DFT results

formula  symmetry  method  result
IrNi2Ta2  P4/mbm  r²SCAN  plasma frequency ω_p 3.39 eV; root mean square (RMS) electron velocity on the Fermi surface 4.44 ×10⁵ m/s; interconnect figure of merit ρλ 19.3 ×10⁻¹⁶ Ω m²; plasma frequency along the direction where it is lowest 2.46 eV; largest principal plasma frequency 4.73 eV; ρλ product along the best axis 10.2 ×10⁻¹⁶ Ω m²
Ru2ZrSc3  P4/mmm  r²SCAN  V/N 18.9 Å³ per atom